Q: What does M08-SO give for Ga<sub>3</sub>P<sub>2</sub>As (P6<sub>3</sub>mc, no. 186)?
A: The computed width of the largest electronic gap close to E<sub>F</sub> is 3.679 eV and the computed energy gap between occupied and unoccupied states is 3.679 eV.

Task: estimate the LAK result for a neutral La interstitial in LaN2 (I4/mmm) (24-atom cell).
Answer: DOS within ~0.4 eV of E<sub>F</sub> 0.454 states/eV per atom

Q: What does DFT (PBEsol) give for the (10-11) Fe<sub>8</sub>Al<sub>3</sub> surface (R-3m, no. 166) (film 3.4 angstroms in thickness)?
A: The surface energy γ is 2.7 J m⁻².

Task: estimate the r2SCAN+D3(BJ) result for the (110) Ga<sub>2</sub>PSb surface (I-42d, no. 122) (film 12.3 angstroms in thickness).
Answer: computed smallest direct gap 1.456 eV

Task: estimate the DFT (PBEsol) result for Ag<sub>3</sub>Cu<sub>7</sub> (R-3m, no. 166).
Answer: DOS within ~0.4 eV of E<sub>F</sub> 0.290 states/eV per atom, shear modulus (VRH average) 46.84 GPa, Hill-averaged Young's modulus 126.9 GPa, C11 228.4 GPa, C12 113.3 GPa and C13 97.62 GPa

Task: estimate the r2SCAN+D3(BJ) result for VSnSe<sub>4</sub> (C2/m, no. 12).
Answer: magnetization M 0.2 Bohr magnetons per atom

Task: estimate the DFT-LDA result for Ti<sub>3</sub>Pd<sub>2</sub>Al<sub>2</sub> (R-3m, no. 166).
Answer: DOS within ~0.4 eV of E<sub>F</sub> 1.075 states/eV per atom, spin polarization around the Fermi energy 3.93 % and maximum local spin moment 0.744 Bohr magnetons

Q: What does DFT (PBEsol) give for ScSiGeTaO<sub>8</sub> (I-4m2, no. 119)?
A: The Debye temperature from elastic constants is 615.4 K.